Calculated properties

formula	space group	system	theory	remark	result
a-Nb<sub>2</sub>O<sub>5</sub>	-	reaction Nb-O + H2 → Nb-H + H-O of one molecule with one Nb-O bond, single reaction site picked for a low TS: breaking bond 3.99 Å, first shell of attacked Nb 6 O, first shell of leaving O 2 Nb, angles to the bond at leaving atom 55° and 167°	rev-vdW-DF2 on r2SCAN+rVV10 geometries	not checked against measurements; a learned potential made the glass; other bonds change too; the search is unsure in glasses with a metal; counted from a lower form of the glass	pre-reaction complex (PRC) formation energy from the free gas molecule and the empty glass host 0.06 eV
RuCp2 adsorbed on α-cristobalite SiO2(101) with 4.9 OCH3 per nm²	-	molecular adsorbate, areal density 0.61 nm⁻²	ωB97M-V//r2SCAN+rVV10	not checked against measurements; distant slab atoms move, so it may depend on the cell's size	energy of adsorption, negative when adsorption is favorable -0.63 eV
CH<sub>3</sub>CH<sub>2</sub>CH<sub>2</sub>C* → CH<sub>3</sub>CH<sub>2</sub>CHC* + H* step on a θ-CuAl<sub>2</sub>(101) slab with mixed Al/Cu termination	-	-	r2SCAN+rVV10//rev-vdW-DF2	not checked against measurements	energy change of the surface reaction, each species adsorbed on its own -0.04 eV
Si<sub>0.5</sub>Ge<sub>0.5</sub>(100)-(2×1):Cl surface with one Cl bonded to each dimer atom	-	one impact of a neutral 50 eV Ar atom, normal incidence, aimed 0.1 Å from the highest Si atom, on a line passing 0.64 Å from an Cl 1.9 Å above the top and 0.10 Å from an Si at the top, slab at 0 K, depths below the host's highest atom, negative above it	r2SCAN molecular dynamics	one trajectory, not a mean	potential energy change at 34.1 fs 4.40 eV; potential energy change at 58.4 fs 15.44 eV; potential energy change at 92.4 fs 22.45 eV; potential energy change at 174.7 fs 26.97 eV; potential energy change at 221.2 fs 26.03 eV; potential energy change at 263.2 fs 25.48 eV
the gas-phase ligand exchange BBr2CH2CH3 + Zn(C2H5)2 → BBr(CH2CH3)2 + Zn(C2H5)Br	-	-	ωB97X-D3(BJ)	-	newly formed B–C bond distance in product 1 1.56 Å; MBO(B–C) for the new bond in the first product 1.15; Hirshfeld stockholder charge on the first product's boron atom 0.17 e; r_Zn–Br (new bond in product 2) 2.24 Å; Mayer bond order of the new Zn-Br bond in the second product 1.04; q<sub>Hirshfeld</sub>(Zn) in product 2 0.48 e
[Hf(C<sub>2</sub>H<sub>3</sub>O<sub>2</sub>)<sub>2</sub>(OH)<sub>4</sub>]²⁻ dissolved in water	-	distorted pentagonal bipyramidal, singlet, ligand bound by 3 carboxyl O; ligand, in any protonation state: acetate	ωB97M-V/SMD//B3LYP-D4 with no outer waters	-	intrinsic atomic orbital partial charge on hafnium 1.63 e; mean intrinsic atomic orbital charge per acetate ligand -0.68 e; average IAO charge per hydroxide ligand -0.57 e; most positive H atomic charge (IAO) 0.378 e
adsorbed Ni(CH<sub>2</sub>CHCH<sub>2</sub>)<sub>2</sub> + adsorbed H → adsorbed Ni(CH<sub>2</sub>CHCH<sub>2</sub>) + adsorbed CH<sub>3</sub>CHCH<sub>2</sub> on Al-terminated NiAl(100)	-	-	harmonic transition-state theory on optB88-vdW//rev-vdW-DF2	the same calculation in rev-vdW-DF2 missed its lab check on barriers; only an estimate, as no saddle converged	log10 k<sub>fwd</sub> (s⁻¹ per site, unit coverages) at 200 °C 3.0; log10 k<sub>fwd</sub> (s⁻¹ per site, unit coverages) at 300 °C 5.0; log10 k<sub>fwd</sub> (s⁻¹ per site, unit coverages) at 400 °C 6.4; log10 of the site-normalized backward rate constant in s⁻¹ at unit coverages, 300 °C -1.5
clean monoclinic HfO<sub>2</sub>(001) surface	-	surface Hf atom (bonded to 6 O; 0.8 Å below the adsorbate-free surface's top heavy atom) beside intact adsorbed SiMe2(NMe2)2, coverage 0.95 × 10¹⁴ cm⁻²	PBEsol ΔSCF on r2SCAN+rVV10 geometries	its lab check passed, but had no case like this; the surface is metastable, as it has a lower form; a bond of the surface opens; less sure for a transition metal in a compound	Hf 4f7/2 CLS relative to the substrate component -0.27 eV
germanium in place of an tantalum atom in amorphous Ta<sub>4</sub>N	-	averaged over sites	r²SCAN	not checked against measurements; a learned potential made the glass; other atoms move most in some hops; some hops don't start from their lowest state; some hops differ from the host atom's; sites were chosen for an easy hop of the host's atom	ΔE<sub>a</sub> vs Ta self-diffusion, vacancy hop (barrier difference − binding) -0.13 eV
initially bare TiN(100), then modified (N replaced by 2 O: 11.2 per nm²)	-	recoil ejection of Ti from the surface, kick along the outward normal to the Ti atom, which has 5 Ti-O bonds to the surface and lies 0.44 Å below the highest atom, 0.71 nm² cell at 0 K, one trajectory after a recoil of 11.6 eV	r2SCAN molecular dynamics	-	magnetisation integrated within the Ti's atomic spheres at t = 90.08 fs 2.29 μ_B; magnetisation integrated within the Ti's atomic spheres at t = 118.15 fs 2.40 μ_B; magnetisation integrated within the Ti's atomic spheres at t = 157.45 fs 2.47 μ_B
otherwise H-passivated (111) surface of Si	-	band of the Ge-Cl stretch of Cl bonded to Ge (one mode per cell) at the reacting site before the step Cl* + H* → HCl(g) (at two neighbouring top atoms (Ge-Cl and Ge-H)), supercell cross-section 1.2 nm²	GGA-PBEsol	-	avg. bond length (stretching bonds) 2.201 Å
orthorhombic diantimony triselenide	Pnma	Mo interstitial (Mo<sub>i</sub>)	r2SCAN+rVV10 with HSE06 band edges	a lower state may be missing; less sure for a partly filled d or f shell; a charge may not be stable	(−3/−4) charge transition level above the VBM 1.23 eV; (−3/−4) charge transition level below the CBM 0.18 eV
a-TiO<sub>2</sub>	-	reaction Ti-O + H2S → Ti-SH + H-O of one molecule with one Ti-O bond, a single typical 1.96 Å bond between the attacked Ti (bound to 6 O) and the leaving O (bound to 3 Ti, angles to the bond 99° and 102°)	transition-state theory on r2SCAN+rVV10	not checked against measurements; a learned potential made the glass; other bonds change too; may be several orders of magnitude too high; the search is unsure in glasses with a metal; the attacked bond doesn't fully break; no tunnelling or back reaction	log10 of the first-order rate constant in s⁻¹ at 25 °C for a molecule adjacent to the bond 1.2; base-10 logarithm of the per-bond reaction rate in s⁻¹ under equilibrium with the gas phase (p = 1 bar, T = 25 °C) -52.4
tantalum-doped Ga<sub>2</sub>O<sub>3</sub> in the α (R-3c) phase (Ta on 6.25% of Ga sites, 2.6×10²¹ Ta atoms per cm³)	-	periodic neutral impurities, r2SCAN lattice of the undoped host, spin-orbit coupling neglected	HSE06 on r2SCAN geometries	not checked against measurements; dopant states pin the Fermi level, so the carrier count is an estimate	centre energy of the second-lowest majority-spin Ta d band in the conduction band relative to E<sub>v</sub> 7.07 eV; E − E<sub>V</sub> at the bottom of the second-lowest majority-spin Ta d conduction-band level 6.97 eV; upper edge of the second-lowest majority-spin tantalum d level in the conduction band above the valence-band maximum 7.13 eV; occupation of the second-lowest Ta-d state within the conduction band (majority-spin channel) 0.0 %; percentage of the second-lowest majority-spin Ta d level in the conduction band residing on the Ta atom 74 %
reactant complex of the gas-phase protolysis Ni(dmap)2 + N2H4 → Ni(NH2NH)(dmap) + Hdmap	-	singlet; Hdmap: 1-dimethylamino-2-propanol, dmap: 1-dimethylamino-2-propoxide	ωB97X-D3(BJ)	-	Ni–O separation for the bond that undergoes scission in the reaction 1.85 Å; Mayer bond order of the Ni–O bond broken in the reaction 1.13; H–N separation for the bond that undergoes scission in the reaction 1.02 Å; Mayer bond order of the H–N bond broken in the reaction 0.97; r_Ni–N (bond formed during the reaction) 3.50 Å; Ni-N Mayer bond order (bond formed by the reaction) 0.00
amorphous oxide with a metal composition of In:Ga:Zn = 4:2:3	-	O atom (bonded to 2 In and 2 Ga; 2.76 Å from the defect) at an O vacancy with one H 2.8 Å away (charge -1; as H on metal; the missing O was bonded to 3 In; the metals nearest to the vacant site are In at 1.9 Å, In at 2.0 Å, In at 2.5 Å, In at 3.1 Å and In at 3.2 Å)	HSE06 on r2SCAN geometries	such values missed their lab check; a learned potential made the glass; metals trap two of the electrons, and in HSE06 such forms are almost never as stable as charge +1	oxygen-17 quadrupolar coupling C_Q -2.46 MHz
Al(CH3)2Cl adsorbed on Al/Sc-terminated Al3Sc(111) precovered with 3.0 (Cp) per nm²	-	2.03 nm² cell	rev-vdW-DF2	the surface itself rearranges; may include a further rebuilding of the surface	shortest adsorbate-surface Al-Al bond length 2.94 Å; smallest bond length between Al of the adsorbate and Sc of the surface 3.20 Å; smallest bond length between Cl of the adsorbate and Sc of the surface 2.61 Å; d<sub>max</sub>(Al-C) within the adsorbate 1.99 Å; d(Al–Cl) in the adsorbate 2.32 Å
a shorted capacitor of wurtzite GaN (0001) between NiO2-ended LaNiO3(001) electrodes	-	8 cation planes thick, cubic perovskite LaNiO3 strained to fit the film, single domain	spin-polarized r2SCAN+rVV10 on geometries relaxed without spin	the same calculation in r2SCAN+rVV10 missed its lab check; an electrode reconstructed; an interface reacted; sensitive to spin; includes any change in the interface's bonding	change in the interfacial barrier E<sub>C</sub> − E<sub>F</sub> on ferroelectric switching (P away from minus toward the electrode) 0.32 eV
breakdown of CHCCH already adsorbed on rhodium (100) into CHC* and CH*	-	-	RPBE//rev-vdW-DF2	-	transition-state energy relative to the adsorbed reactant 0.93 eV
non-crystalline Ga-Zn oxide of metal composition Ga:Zn = 2:1	-	O atom (neighbours Ga at 1.87 Å (which has 5 O), Zn at 1.89 Å (4 O), Zn at 1.91 Å (4 O)), defect-free quenched configuration #5, spectral broadening 1 eV, measured ZnO peak used as the energy calibration standard	r2SCAN with a full core hole	such values missed their lab check; a learned potential made the glass	O K-edge XANES peak energy (peak 5 of 5) 547.1 eV
a-WO<sub>3</sub>	-	reaction W-O + HCl → W-Cl + H-O of one molecule with one W-O bond, typical-bond average, N = 3	r2SCAN on r2SCAN+rVV10 geometries	the same calculation in r2SCAN+rVV10 missed its lab check on reaction energies; a learned potential made the glass; its cells are open ones, with large voids; the search is unsure in glasses with a metal; at some sites the attacked bond doesn't fully break	ΔE<sub>rxn</sub> (vs. free molecule + empty glass, negative = favourable) 0.16 eV
indium monoarsenide	F-43m	uniaxial strain ⊥ (110), zero transverse strain	RPBE	not checked against measurements	σ<sub>ideal</sub> (uniaxial strain, first true-stress peak) 8.40 GPa; engineering strain corresponding to the ideal tensile strength 24 %
monoclinic HfO2(010) between Mo(110) electrodes with 5.6 more O per nm²	-	O atom (bonded to 4 Hf at 2.15 to 2.33 Å; 2.4 Å from the defect's centre; 4.1 Å into the monoclinic HfO2(010) from the electrode's outer plane) at H on O's site (1.8 Å into the monoclinic HfO2(010) from the electrode's outer plane) in a stack	r2SCAN ΔSCF	atoms' shifts narrowly missed their lab check; one small model of the interface; the oxide's binding energies are probably too high	O 1s BE (vs. E<sub>F</sub>, calibrated to one measured line) 531.36 eV
amorphous In-Ga oxide (In:Ga = 1:5)	-	O atom (bonded to 2 In and 1 Ga at 1.86 to 2.18 Å), defect-free, quenched sample 5	r²SCAN	such values missed their lab check; a learned potential made the glass	oxygen-17 quadrupolar coupling C_Q 3.72 MHz; asymmetry parameter η of the electric field gradient tensor 0.62